B2 YRh was studied in r²SCAN+rVV10, where its spin magnetic moment of Rh equals 0.00 μB.